* trigonal Zr8K3O8N4 (space group P-3m1): r²SCAN formation energy -2.57 eV/atom
* Nb20Co3Pt6Al (space group P2/m): r²SCAN (remark: the magnetic order is undecided) net magnetic moment 0.00 μB/atom
* Hf7Pd35Te12 (space group C2/m): r²SCAN volume 21.0 Å³/atom
* triclinic CsBiO5S (space group P-1): r²SCAN density 5.22 g/cm³, energy above competing phases 63 meV/atom, cohesive energy 4.15 eV/atom
* triclinic HgCu2O4 (space group P-1): r²SCAN bulk modulus 57 GPa
* cubic Mg4NaCs3Te4Cl4 (space group P-43m): HSE calculated least direct gap 3.88 eV, calculated band gap with spin-orbit coupling 3.65 eV
* Nb2Sb3S4 (space group P21/m): r²SCAN+D4 formation energy -0.80 eV/atom
* Sr16Bi8Sc6InRhO48 (space group P-1): r²SCANh calculated band gap 2.02 eV
* monoclinic VCuTl2Se4 (space group C2), (001) surface plane: r²SCAN+rVV10 ionization energy 4.70 eV
* trigonal Hg7MoSbP12 (space group P-3): r²SCAN+rVV10 formation energy 0.12 eV/atom
* monoclinic MoBiSrLiO6 (space group P21/m), (20-1) surface plane: r²SCAN ionization energy 5.43 eV
* monoclinic Al8Sb2Te9 (space group P21): r²SCAN+rVV10 volume 31.2 Å³/atom
* hexagonal Ni3Co3GeP2 (space group P-62m), interstitial H: DFT-LDA binding energy of one added H atom 0.08 eV, volume that one added H atom takes up 3.3 Å³, change of the cell's net moment with one H atom added 0.00 μB
* Ti4C3Sb2 (space group P63/mmc), (0001) surface: r²SCAN+rVV10 surface energy 0.17 J/m2
* LiSn4S8 (space group F-43m): r²SCAN net magnetic moment 0.00 μB/atom
* triclinic IrIn19Bi12O48 (space group P1): r²SCANh volume 14.6 Å³/atom